Simulation summary

trigonal Ga$_5$AlP$_3$As$_3$ (P3m1), Sn$_\text{Ga}$ (site 1 of 5), site fraction 1/15 | r²SCAN+rVV10+SOC (remark: doubtful) | substitution energy: 1.9 eV
1T-PtS$_2$, Nb$_\text{Pt}$, site fraction 1/9 | r²SCAN+rVV10 | substitution energy: -1.0 eV
rhombohedral ordered InP$_{0.5}$As$_{0.5}$ (R3m), Si$_\text{P}$ (site 1 of 4), site fraction 1/12 | DFT-LDA (remark: doubtful: it includes the strain energy of another functional's geometry) | substitution energy: 1.5 eV
cubic Hf3N4 (I-43d), Ba substituting for Hf, 1 in 12 | r²SCAN (remark: doubtful) | substitution energy: 6.2 eV
trigonal Mg$_3$IrCu$_2$ (P$\bar{3}$m1), Fe$_\text{Cu}$ (site 3 of 3), site fraction 1/12 | GGA-PBEsol | substitution energy: 1.1 eV
monoclinic ScInTe$_3$ (Cc), As$_\text{Te}$ (next to 1 In and 2 Sc), site fraction 1/18 | rVV10 | substitution energy: 1.2 eV
tetragonal AuCu$_2$Zn (P4/mmm), In$_\text{Zn}$, site fraction 1/8 | PET-OMAD-S (machine-learned potential) | substitution energy: 0.5 eV
rhombohedral Bi$_2$Se$_3$, Na$_\text{Bi}$, site fraction 1/14 | DFT-LDA (remark: doubtful: it includes the strain energy of another functional's geometry) | substitution energy: 0.2 eV